Simulation summary

When the neutral Se vacancy (3-fold site) in Sb4Se3 (space group R-3m) (28-atom simulation cell, Se-rich chemical potentials) is calculated with DFT (LDA) (remark: doubtful: it includes the strain energy of another functional's geometry), the formation energy is 2.00 eV.

When a neutral Mo vacancy in Mo4Cr5 (space group I4/mmm) (27-atom cell, Mo-rich) is calculated with DFT (LDA) (remark: doubtful: it includes the strain energy of another functional's geometry), the formation energy is 3.31 eV.

When the neutral Ge vacancy (site 3 of 5) in ordered Sn0.25Ge0.625Si0.125 (space group Pmm2) (supercell size: 32 atoms, reference: pure elements) is calculated with PET-OMat-S (machine-learned potential), the formation energy is 2.13 eV.

We ran SevenNet-0 (machine-learned potential) on a neutral Co antisite on the Ga site (8-fold site) in SnGa3Co4 (space group R-3m) (supercell size: 32 atoms, reference: pure elements) and found that its formation energy is 0.85 eV.

When the neutral Hg vacancy (site 3 of 3) in Zn5Hg3S5Se3 (space group P3m1) (supercell size: 48 atoms, reference: pure elements) is calculated with DFT (r2SCAN), the formation energy is 1.20 eV.

When the neutral Ti vacancy in Al9NbTi2 (space group I4/mmm) (supercell size: 48 atoms, reference: pure elements) is calculated with PET-MAD-S 1.6 (machine-learned potential), the formation energy is 2.95 eV.

We ran DFT (LDA) on the neutral Pb vacancy (site 2 of 3) in Pb3MgS3Se (space group R3m) (supercell size: 32 atoms, reference: pure elements) (remark: doubtful: it includes the strain energy of another functional's geometry) and found that its formation energy is 2.33 eV.

When a neutral Hf vacancy in VHfNbC3 (space group P3m1) (24-atom cell, from the pure elements) is calculated with PET-OMAD-S (machine-learned potential), the formation energy is 6.79 eV.

When a neutral Lu vacancy in C15 LuRh2 (space group Fd-3m) (24-atom cell, Lu-rich) is calculated with DFT (r2SCAN), the formation energy is 3.14 eV.

When a neutral Ni antisite on the Cu site (site 1 of 2) in Cu4Ni3 (space group I4/mmm) (35-atom simulation cell, Ni-rich chemical potentials) is calculated with MACE-MPA-0 (machine-learned potential), the formation energy is 0.10 eV.

When a neutral Ta antisite on the Hf site in Ta3HfC4 (space group Cmmm) (supercell size: 32 atoms, reference: pure elements) is calculated with r2SCAN-L (remark: doubtful: it includes the strain energy of another functional's geometry), the formation energy is 1.09 eV.

We ran r2SCAN+SOC on the neutral Cu vacancy in Ga2CuSc2 (space group P4/mbm) (supercell size: 30 atoms, reference: pure elements) (remark: doubtful: it includes the strain energy of another functional's geometry) and found that its formation energy is 1.58 eV.

We ran hybrid DFT (HSE06) on neutral N in an interstitial position in TaTiSr2O6 (space group Fm-3m) (supercell size: 30 atoms, reference: pure elements) (remark: doubtful: it includes the strain energy of another functional's geometry) and found that its formation energy is 8.43 eV.

We ran r2SCAN+SOC on a neutral Mo antisite on the Nb site in CuPt2Mo4Nb (space group P-4m2) (supercell size: 32 atoms, reference: pure elements) (remark: doubtful: it includes the strain energy of another functional's geometry) and found that its formation energy is 0.82 eV.

We ran r2SCAN+D3(BJ)-ATM on the neutral Bi self-interstitial in BiAuSr2O6 (space group C2/m) (supercell size: 50 atoms, reference: pure elements) and found that its formation energy is 2.02 eV.

We ran PET-MAD-S 1.6 (machine-learned potential) on a neutral Ta vacancy (next to 8 Nb and 6 Ta) in Ta5Nb4Pd (space group P4/mmm) (40-atom cell, from the pure elements) and found that its formation energy is 2.91 eV.